{"compound": "gas-phase reaction ZrF4(thf) → ZrF4 + THF", "system": "thf: tetrahydrofuran", "method": "CCSD(T)//PBE0-D3(BJ)", "remark": "not checked against measurements", "bond dissociation enthalpy (BDE) at 298 K [kJ/mol]": 98.9}
{"compound": "gas-phase reaction IrCp(CO)(CNMe) → IrCp(CO) + CNMe", "system": "CNMe: methyl isocyanide", "method": "ωB97M-V//PBE0-D3(BJ)", "remark": "not checked against measurements; a ground state's spin is unsure", "bond dissociation enthalpy (BDE) at 298 K [kJ/mol]": 270.7, "reaction free energy at 298 K and 1 bar [kJ/mol]": 223, "reaction free energy at 500 K and 1 bar [kJ/mol]": 188, "reaction free energy at 700 K and 1 bar [kJ/mol]": 153}
{"compound": "the gas-phase reaction FeCpH(CO)2 → FeCp(CO)2 + H", "method": "ωB97M(2)//PBE0-D3(BJ)", "remark": "not checked against measurements; far from the other functionals", "bond dissociation enthalpy (BDE) at 298 K [kJ/mol]": 321.4}
{"compound": "gas-phase reaction Zr(SMe)4 → Zr(SMe)3 + SMe", "method": "ωB97M-V//PBE0-D3(BJ)", "remark": "not checked against measurements", "bond dissociation enthalpy (BDE) at 298 K [kJ/mol]": 352.3, "reaction free energy at 298 K and 1 bar [kJ/mol]": 303, "reaction free energy at 500 K and 1 bar [kJ/mol]": 268, "reaction free energy at 700 K and 1 bar [kJ/mol]": 232}
{"compound": "gas-phase reaction Mg(OEt)2 → Mg(OEt) + OEt", "method": "ωB97M(2)//PBE0-D3(BJ)", "remark": "not checked against measurements", "bond dissociation enthalpy (BDE) at 298 K [kJ/mol]": 378.0}
{"compound": "the gas-phase reaction InF2Cl → InFCl + F", "method": "ωB97M(2)//PBE0-D3(BJ)", "remark": "not checked against measurements", "bond dissociation enthalpy (BDE) at 298 K [kJ/mol]": 432.6}
{"compound": "the gas-phase reaction MgCl(OEt) → MgCl + OEt", "method": "r2SCAN-D4//PBE0-D3(BJ)", "remark": "not checked against measurements", "bond dissociation enthalpy (BDE) at 298 K [kJ/mol]": 363.6}
{"compound": "gas-phase reaction TiH → Ti + H", "method": "PBE0-D3(BJ)", "remark": "not checked against measurements; a ground state's spin is unsure", "bond dissociation enthalpy (BDE) at 298 K [kJ/mol]": 252.5, "entropy of reaction at 298 K and 1 bar [J/(mol K)]": 83}
{"compound": "gas-phase reaction InMe2(OMe) → InMe2 + OMe", "method": "CCSD(T)//PBE0-D3(BJ)", "remark": "not checked against measurements", "bond dissociation enthalpy (BDE) at 298 K [kJ/mol]": 337.0}
{"compound": "the gas-phase reaction SiMe3(NHtBu) → SiMe3 + NHtBu", "method": "CCSD(T)//PBE0-D3(BJ)", "remark": "not checked against measurements", "bond dissociation enthalpy (BDE) at 298 K [kJ/mol]": 425.9}
{"compound": "gas-phase reaction TaEtCl4 → TaCl4 + Et", "method": "ωB97M-V//PBE0-D3(BJ)", "bond dissociation enthalpy (BDE) at 298 K [kJ/mol]": 206.1, "reaction free energy at 298 K and 1 bar [kJ/mol]": 149, "reaction free energy at 500 K and 1 bar [kJ/mol]": 111, "reaction free energy at 700 K and 1 bar [kJ/mol]": 73}
{"compound": "gas-phase reaction Cr(dmap)3 → Cr(dmap)2 + dmap", "system": "dmap: 1-dimethylamino-2-propoxo", "method": "ωB97M-V//PBE0-D3(BJ)", "remark": "not checked against measurements", "bond dissociation enthalpy (BDE) at 298 K [kJ/mol]": 288.9, "reaction free energy at 298 K and 1 bar [kJ/mol]": 214, "reaction free energy at 500 K and 1 bar [kJ/mol]": 164, "reaction free energy at 700 K and 1 bar [kJ/mol]": 114}
{"compound": "gas-phase reaction GaMe(OH)2 → Ga(OH)2 + Me", "method": "ωB97M(2)//PBE0-D3(BJ)", "remark": "not checked against measurements", "bond dissociation enthalpy (BDE) at 298 K [kJ/mol]": 322.0}
{"compound": "gas-phase reaction WCl5(OiPr) → WCl5 + OiPr", "method": "PBE0-D3(BJ)", "remark": "not checked against measurements; spin-orbit coupling is treated only roughly", "bond dissociation enthalpy (BDE) at 298 K [kJ/mol]": 271.0, "entropy of reaction at 298 K and 1 bar [J/(mol K)]": 179}
{"compound": "the gas-phase reaction Hf(OMe)3(OSiMe3) → Hf(OMe)3 + OSiMe3", "method": "ωB97M(2)//PBE0-D3(BJ)", "remark": "not checked against measurements", "bond dissociation enthalpy (BDE) at 298 K [kJ/mol]": 569.7}
{"compound": "gas-phase reaction GaMe2(StBu) → GaMe2 + StBu", "method": "r2SCAN-D4//PBE0-D3(BJ)", "remark": "not checked against measurements", "bond dissociation enthalpy (BDE) at 298 K [kJ/mol]": 341.1}